According to HSE, Sc₄AsSe₄ (C2/m, #12) has a mean density of states in a window of roughly ±0.2 eV centred on EF of 0.223 states/eV per atom.
According to r²SCAN, the Pd-Au-Cu-Sn compound Pd₄AuCuSn₄ (Pm, #6) (+1.2% uniaxial deformation along [010]) has a mean density of states in a window of roughly ±0.2 eV centred on EF of 0.324 states/eV per atom, a strain energy of 0.821 meV per atom and a stress along the uniaxial loading direction (positive for tension) of 1.171 GPa.
According to SOGGA, the Ag-Zn compound AgZn₅ (Cmmm, #65) has a mean density of states in a window of roughly ±0.2 eV centred on EF of 0.280 states/eV per atom and a structural energy difference relative to the P-62m form of 45.93 meV per atom.
According to LDA, the Co-Ni-Ag compound CoNi₄Ag₃ (Cmmm, #65) has a mean density of states in a window of roughly ±0.2 eV centred on EF of 1.239 states/eV per atom, a spin polarization near the Fermi level of -73.36 % and a maximum spin magnetic moment on a single atom of 1.789 μ_B.
According to HSE, the La-Au-Ga compound La₃Au₂Ga₂ (C2/m, #12) has a mean density of states in a window of roughly ±0.2 eV centred on EF of 0.554 states/eV per atom.
According to HLE17, Hg5S3SeTe (R3m) (remark: doubtful) has a mean density of states in a window of roughly ±0.2 eV centred on EF of 0.275 states/eV per atom.
At the SCAN+rVV10 level, the zirconium titanium vanadium nitride ZrTiVN₃ (P3m1, #156) (ε_biax = -4.5% in the (11-20) plane) shows a mean density of states in a window of roughly ±0.2 eV centred on EF of 0.544 states/eV per atom.
According to HISS+SOC, the Y-Pt-Ga compound Y₄Pt₃Ga (Pmm2, #25) (ε_biax = +2% in the (001) plane) has a mean density of states in a window of roughly ±0.2 eV centred on EF of 0.501 states/eV per atom, a strain energy of 6.450 meV per atom and a ⟨σ∥⟩ (tension positive) of 2.149 GPa.
According to LDA, the Ru-Co-Al compound RuCo₄Al₅ (Cmmm, #65) (ε_biax = -2.4% in the (001) plane) has a mean density of states in a window of roughly ±0.2 eV centred on EF of 0.354 states/eV per atom.
At the rSCAN level, K₂VFCl₄ (P4/mmm, #123) shows a mean density of states in a window of roughly ±0.2 eV centred on EF of 0.343 states/eV per atom, a spin polarization near the Fermi level of 100 % and a maximum spin magnetic moment on a single atom of 1.822 μ_B.
According to SCAN, the W-Ru-Ni compound W₂RuNi (P4/mmm, #123) has a mean density of states in a window of roughly ±0.2 eV centred on EF of 0.494 states/eV per atom and an average Fermi velocity of 5.325 10⁵ m/s.
At the r²SCAN+D3(BJ) level, V₃S₅Se (P3m1, #156) shows a mean density of states in a window of roughly ±0.2 eV centred on EF of 0.251 states/eV per atom, a spin polarization near the Fermi level of -70.00 % and a maximum spin magnetic moment on a single atom of 1.011 μ_B.
According to HISS, D0a TaNi₃ has a mean density of states in a window of roughly ±0.2 eV centred on EF of 0.344 states/eV per atom.
At the MGGAC level, Mg2Y3Sn (P-3m1) (-2.4% biaxial strain in the (0001) plane) shows a mean density of states in a window of roughly ±0.2 eV centred on EF of 0.465 states/eV per atom.
At the WC level, the Ni-Hf compound NiHf (R-3m, #166) shows a mean density of states in a window of roughly ±0.2 eV centred on EF of 0.667 states/eV per atom and an average Fermi velocity of 4.582 10⁵ m/s.
At the GGA-PBEsol level, L10 NbIr ([001] axis strained by +2%, remaining dimensions unchanged) shows a mean density of states in a window of roughly ±0.2 eV centred on EF of 0.876 states/eV per atom, an average Fermi velocity of 6.025 10⁵ m/s and a stress along the uniaxial loading direction (positive for tension) of 8.720 GPa.
According to LDA, Zr2NiSi2 (Immm) (on the lattice of Zr2PdSi2) has a mean density of states in a window of roughly ±0.2 eV centred on EF of 0.829 states/eV per atom.
At the vdW-DF-cx level, the Ti-Ta-Cu compound Ti₂TaCu₆ (P6/mmm, #191) (under 3 GPa pressure) shows a mean density of states in a window of roughly ±0.2 eV centred on EF of 0.487 states/eV per atom.
According to r²SCAN, Ni7Cd (Fm-3m) (on the lattice of Ni7Zn) has a mean density of states in a window of roughly ±0.2 eV centred on EF of 0.977 states/eV per atom, a spin polarization near the Fermi level of -70.38 % and a maximum spin magnetic moment on a single atom of 0.736 μ_B.
According to GGA-PBEsol, Cs₂AgSiBr₅Cl (I4mm, #107) has a mean density of states in a window of roughly ±0.2 eV centred on EF of 0.119 states/eV per atom, a Voigt–Reuss–Hill shear modulus of 13.44 GPa, a polycrystalline Young's modulus (Hill) of 35.08 GPa, an elastic modulus C11 of 48.27 GPa, an elastic modulus C12 of 26.01 GPa and an elastic modulus C13 of 19.64 GPa.
At the GGA-PBEsol level, the tungsten arsenide WAs₂ (Cmc2₁, #36) shows a mean density of states in a window of roughly ±0.2 eV centred on EF of 0.212 states/eV per atom and a structural energy difference relative to the C2/m form of 65.18 meV per atom.
According to r²SCAN, the Mg-Cd compound MgCd₈ (I4/mmm, #139) has a mean density of states in a window of roughly ±0.2 eV centred on EF of 0.345 states/eV per atom.
According to LDA, the W-Zn-Al compound WZnAl₂ (I-4m2, #119) has a mean density of states in a window of roughly ±0.2 eV centred on EF of 0.135 states/eV per atom.
At the mBEEF level, La₂Cu₄GeSb₃ (P-4m2, #115) (remark: doubtful) shows a mean density of states in a window of roughly ±0.2 eV centred on EF of 0.230 states/eV per atom.